[rigid-ion Morse (force field)] NiTi2O5 in Cmcm, (001) surface, 9.8 Å film: E_surf = 1.44 J m-2
[r²SCAN+SOC] Zr5Ge3 in P63/mcm, Ta atom occupying a Zr lattice site (Ta_Zr) (15-fold site), 10% Ta substitution: N(E) within ~0.4 eV of E_F = 0.555 states/eV per atom
[N12] Sn2AsTe in P-3m1: N(E) within ~0.4 eV of E_F = 0.476 states/eV per atom
[r²SCAN+D3(BJ)] SrCsBr3 in R-3, neutral Xe interstitial (Xe_i), calculated in a cell of 30 atoms: calculated largest eigenvalue gap in the neighborhood of the Fermi level = 4.996 eV, calculated energy gap between occupied and unoccupied states = 4.996 eV
[r2SCAN meta-GGA] IrPdSi2 in Pmc21, (110) surface, 9.0 Å film: mean nearest-neighbour distance = 2.382 Å, slab thickness between the outermost nuclei = 7.456 Å, shortest nearest-neighbor distance = 2.343 Å
[DFT (PBEsol)] Ru6Co8CuAg in P1: ρ = 10.76 g/cc, mean nearest-neighbour distance = 2.465 Å, unit-cell parameter a = 4.930 Å, unit cell dimension b = 5.258 Å, c-axis lattice parameter = 7.839 Å, mean bond length at the Ag site for 12-fold coordination = 2.648 Å
[r²SCAN+D3(BJ)] Y2HfO5 in C2/c, Nb substituting for Hf, 1 in 4: total magnetic moment per cell = 1 Bohr magnetons, maximum local spin moment = 0.519 Bohr magnetons
[DFT (PBEsol)] TiLiSi2O6 in C2/c: net spin moment = 0.10 μB/atom
[vdW-DF-cx] ordered Rb2In0.5Ga2.5 in Imm2 (remark: doubtful: the gap is so narrow that the bands may be crossed or inverted): calculated bandgap energy = 0.07 eV
[HSEsol] CuSrO2 in Cmcm, Gd atom occupying a Sr lattice site (Gd_Sr), 1 in every 8 substituted: total magnetic moment per cell = 10 Bohr magnetons, maximum local spin moment = 6.926 Bohr magnetons
[PBEsol+D3(BJ)] Si2Te2I in P-1 (remark: doubtful: the cells may differ in a second way, such as a distortion that only some of them made, so their differences needn't come from the stated change): calculated bandgap energy = 1.32 eV
[HSE06+D3(BJ)] VHf3Se6Te2 in Pm, 2D slab, 2-layer slab: net spin moment = 0.13 μB/atom
[BEEF-vdW] ordered InP0.4Sb0.6, (010)-cut slab, with a thickness of about 9 Å, orientation given in the ordered crystal's own axes: work function φ = 4.67 eV
[HSE06 hybrid DFT] D022 Al3Nb, Rh atom occupying a Nb lattice site (Rh_Nb), 1 in every 9 substituted: N(E) within ~0.4 eV of E_F = 0.126 states/eV per atom
[r²SCAN+rVV10] wurtz-stannite MnCu2SiS4, neutral Mn vacancy defect (v_Mn), calculated in a cell of 32 atoms: total magnetic moment per cell = 13 Bohr magnetons, maximum local spin moment = 4.285 Bohr magnetons
[HLE16] Ca4GeS5 in I4, (1 0 0) face, 8.9 Å thin film: ionization potential = 5.49 eV
[r2SCAN meta-GGA] 4Hb-TaS2, Sb atom occupying a Ta lattice site (Sb_Ta) (site 1 of 2), 1 in every 12 substituted: N(E) within ~0.4 eV of E_F = 0.503 states/eV per atom
[HSE06 hybrid DFT] Au2RhSc in P4/mmm, Nb atom occupying a Sc lattice site (Nb_Sc), 1 in every 8 substituted: substitution energy = 3.15 eV
[DFT (PBEsol)] GeTe2 in C2/c, (001) surface, 17.2 Å film (remark: doubtful: the gap is so narrow that the bands may be crossed or inverted): calculated direct gap E_g,dir = 0.206 eV
[DFT (PBEsol)] UNa2O4 in Pbam, (1 0 0) face, 5.7 Å thin film: electron affinity = 3.34 eV
[r2SCAN meta-GGA] Au3GaAl2 in P21/m: N(E) within ~0.4 eV of E_F = 0.256 states/eV per atom
[SCAN+rVV10] NiC4N2H8O4 in C2/m, Cl atom occupying an O lattice site (Cl_O), 1 in every 8 substituted (remark: doubtful: it includes the strain energy of another functional's geometry): substitution energy = 3.09 eV
[r2SCAN meta-GGA] Mo2WSe2Te4 in P-6m2, neutral Mo vacancy defect (v_Mo), calculated in a cell of 36 atoms: calculated energy gap between occupied and unoccupied states = 0.000 eV
[DFT-LDA] CoPbO6At in P312, neutral O vacancy, 27-atom cell, from the pure elements (remark: doubtful: it includes the strain energy of another functional's geometry): defect formation enthalpy ΔH_f = 0.58 eV